DFT (PBEsol) gives a neutral missing B atom (v_B) in cubic BaYB₁₂ (space group Fm3̄m) (56-atom host supercell) a DOS near E_F (about ±0.4 eV) of 0.101 states/eV per atom.